compound; system; theory; remark; result
one chlorine atom introduced into the amorphous Ti37Al27C36 structure; in one cell, at the highest saddle of the easiest endless path, with nearby atoms Al 2.22, Al 2.26, Ti 2.35, Al 2.54 Å away, without zero-point energy; PBEsol on rescaled r2SCAN geometries; "not checked against measurements; a site's energy may be too low, if the glass itself settled; a most stable site has a host atom moved to another place, and a lower one may have been missed; for H in metallic glasses such barriers are mostly above the measured ones; a learned potential made the glass"; activation energy for diffusion 2.28 eV
a-InGaZnO4 (cooling rate 3 K/ps); "O atom (bonded to 1 In, 1 Ga and 2 Zn; 2.88 Å from the defect) at an O vacancy (charge +2; the missing O was bonded to 1 In, 1 Ga and 2 Zn; nearest metals Zn at 2.1 Å, Zn at 2.3 Å, In at 2.5 Å, Zn at 3.0 Å and Ga at 3.1 Å)"; LAK on r2SCAN geometries; "such values missed their lab check; a learned potential made the glass; includes a lasting rearrangement of the glass; the sign means little, as η is near 1"; ¹⁷O quadrupolar coupling constant C_Q -1.83 MHz
c-Si; Zn–Ge defect pair (Zn_Si–Ge_Si), charge -1, spin 1/2, about Cs symmetry, nucleus: Ge with 3 Si at 2.38 to 2.39 Å and 1 Zn at 2.55 Å, part of the defect and with the most spin; DD-PBE0 on HSE06 geometries; "sensitive to the k-mesh; the isotropic part lacks core polarization"; "isotropic component of the germanium-73 hyperfine tensor -45.8 MHz; ⁷³Ge axial hyperfine parameter b (defined by A∥ = a + 2b) -15.3 MHz"
pair of neutral Na and I atoms in vacuum; lowest state found, head-on (180° c.m. scattering), c.m. energies; scalar-relativistic ωB97M-V; not checked against measurements; "distance of closest approach r_0 at E = 1000 eV 0.521 Å; distance of closest approach r_0 at E = 3000 eV 0.348 Å"